Calculated properties

Within r²SCAN+rVV10, the 151Eu Mössbauer spectrum of Na3SrEu2Sb2As (Amm2) is found to have an isomeric shift of Eu referred to EuF3 of -11.1 mm/s, a Mössbauer quadrupole coupling of europium of 10.85 mm/s, a principal EFG component V_zz at the Eu site of 8.63 ×10²¹ V/m² and an EFG asymmetry parameter η at the Eu site of 0.09.
Within r²SCAN+rVV10, the 151Eu Mössbauer spectrum of Na3EuI6 (C2) is found to have an isomeric shift of Eu referred to EuF3 of -4.1 mm/s.
Within r²SCAN, the 151Eu Mössbauer spectrum of EuFe2Al8 (Pbam) is found to have an isomeric shift of Eu referred to EuF3 of -7.6 mm/s, a Mössbauer quadrupole coupling of europium of -10.35 mm/s, a principal EFG component V_zz at the Eu site of -8.23 ×10²¹ V/m² and an EFG asymmetry parameter η at the Eu site of 0.42.
Within r²SCAN, the Mössbauer hyperfine parameters of 151Eu in LiEuGdS3 (C2/m) is found to have an isomeric shift of Eu referred to EuF3 of -11.4 mm/s, a Mössbauer quadrupole coupling of europium of 6.94 mm/s, a principal EFG component V_zz at the Eu site of 5.52 ×10²¹ V/m² and an EFG asymmetry parameter η at the Eu site of 0.43.
Within r²SCAN, the 151Eu Mössbauer spectrum of Eu3TaO6 (R-3) is found to have an isomeric shift of Eu referred to EuF3 of -7.4 mm/s.
Within r²SCAN, the Mössbauer hyperfine parameters of 151Eu in CaEu2(BO3)2 (C2/m) is found to have an isomeric shift of Eu referred to EuF3 of -13.7 mm/s, a Mössbauer quadrupole coupling of europium of 9.85 mm/s, a principal EFG component V_zz at the Eu site of 7.84 ×10²¹ V/m² and an EFG asymmetry parameter η at the Eu site of 0.13.
The Mössbauer hyperfine parameters of 151Eu in EuPd2As2 (I4/mmm) was studied in r²SCAN, where its isomeric shift of Eu referred to EuF3 equals -10.3 mm/s, its Mössbauer quadrupole coupling of europium equals -2.82 mm/s, its principal EFG component V_zz at the Eu site equals -2.25 ×10²¹ V/m² and its EFG asymmetry parameter η at the Eu site equals 0.10.
The Mössbauer hyperfine parameters of 151Eu in CeEuPt2Ge4 (Amm2) was studied in r²SCAN, where its isomeric shift of Eu referred to EuF3 equals -9.8 mm/s, its Mössbauer quadrupole coupling of europium equals 5.89 mm/s, its principal EFG component V_zz at the Eu site equals 4.68 ×10²¹ V/m² and its EFG asymmetry parameter η at the Eu site equals 0.37.
The Mössbauer hyperfine parameters of 151Eu in EuRuB4 (Pbam) was studied in r²SCAN, where its isomeric shift of Eu referred to EuF3 equals -3.2 mm/s.
The Mössbauer hyperfine parameters of 151Eu in Eu2O2(CO3) (Cmcm) was studied in r²SCAN, where its isomeric shift of Eu referred to EuF3 equals 0.9 mm/s.
The Mössbauer hyperfine parameters of 151Eu in Ca2EuAsCl3 (P4/mmm) was studied in r²SCAN+rVV10, where its isomeric shift of Eu referred to EuF3 equals -11.5 mm/s, its Mössbauer quadrupole coupling of europium equals -23.52 mm/s, its principal EFG component V_zz at the Eu site equals -18.7 ×10²¹ V/m² and its EFG asymmetry parameter η at the Eu site equals 0.00.
The Mössbauer hyperfine parameters of 151Eu in EuZnSn (Pnma) was studied in r²SCAN, where its isomeric shift of Eu referred to EuF3 equals -9.7 mm/s, its Mössbauer quadrupole coupling of europium equals 3.62 mm/s, its principal EFG component V_zz at the Eu site equals 2.88 ×10²¹ V/m² and its EFG asymmetry parameter η at the Eu site equals 0.17.
Within r²SCAN+rVV10, the 151Eu Mössbauer spectrum of TlEuBr3 (Cmcm) is found to have an isomeric shift of Eu referred to EuF3 of -13.4 mm/s, a Mössbauer quadrupole coupling of europium of 4.38 mm/s, a principal EFG component V_zz at the Eu site of 3.48 ×10²¹ V/m² and an EFG asymmetry parameter η at the Eu site of 0.02.
Within r²SCAN, the 151Eu Mössbauer spectrum of EuYIn2 (P4/mmm) is found to have an isomeric shift of Eu referred to EuF3 of -8.7 mm/s, a Mössbauer quadrupole coupling of europium of -4.87 mm/s, a principal EFG component V_zz at the Eu site of -3.88 ×10²¹ V/m² and an EFG asymmetry parameter η at the Eu site of 0.21.
Within r²SCAN, the 151Eu Mössbauer spectrum of EuTiO3Cl (C2/m) is found to have an isomeric shift of Eu referred to EuF3 of 1.0 mm/s.
The Mössbauer hyperfine parameters of 151Eu in Fr3EuF6 (R-3m) was studied in r²SCAN, where its isomeric shift of Eu referred to EuF3 equals 2.3 mm/s.
Within r²SCAN+rVV10, the Mössbauer hyperfine parameters of 151Eu in EuMg5Bi2Sb2 (P-3m1) is found to have an isomeric shift of Eu referred to EuF3 of -11.9 mm/s, a Mössbauer quadrupole coupling of europium of -0.14 mm/s, a principal EFG component V_zz at the Eu site of -0.113 ×10²¹ V/m² and an EFG asymmetry parameter η at the Eu site of 0.00.
The Mössbauer hyperfine parameters of 151Eu in EuZnIO6 (P312) was studied in r²SCAN, where its isomeric shift of Eu referred to EuF3 equals 0.5 mm/s.
Within r²SCAN, the 151Eu Mössbauer spectrum of EuMgZn (P-62m) is found to have an isomeric shift of Eu referred to EuF3 of -7.3 mm/s, a Mössbauer quadrupole coupling of europium of 4.20 mm/s, a principal EFG component V_zz at the Eu site of 3.34 ×10²¹ V/m² and an EFG asymmetry parameter η at the Eu site of 0.62.
Within r²SCAN, the 151Eu Mössbauer spectrum of EuPS3 (P21/c) is found to have an isomeric shift of Eu referred to EuF3 of -13.4 mm/s, a Mössbauer quadrupole coupling of europium of -5.30 mm/s, a principal EFG component V_zz at the Eu site of -4.21 ×10²¹ V/m² and an EFG asymmetry parameter η at the Eu site of 0.55.
Within r²SCAN, the 151Eu Mössbauer spectrum of EuGa2(SeO3)4 (P2/m) is found to have an isomeric shift of Eu referred to EuF3 of -14.2 mm/s, a Mössbauer quadrupole coupling of europium of 6.88 mm/s, a principal EFG component V_zz at the Eu site of 5.48 ×10²¹ V/m² and an EFG asymmetry parameter η at the Eu site of 0.99.
The Mössbauer hyperfine parameters of 151Eu in C8H8EuNO9 (P-1) was studied in r²SCAN+rVV10, where its isomeric shift of Eu referred to EuF3 equals 0.7 mm/s.
Within r²SCAN, the Mössbauer hyperfine parameters of 151Eu in Eu(CH3ON)2(HCO2)3 (C2) is found to have an isomeric shift of Eu referred to EuF3 of 0.8 mm/s.
Within r²SCAN+rVV10, the Mössbauer hyperfine parameters of 151Eu in EuAl2Se2S2 (Cccm) is found to have an isomeric shift of Eu referred to EuF3 of -13.9 mm/s, a Mössbauer quadrupole coupling of europium of 8.25 mm/s, a principal EFG component V_zz at the Eu site of 6.57 ×10²¹ V/m² and an EFG asymmetry parameter η at the Eu site of 0.28.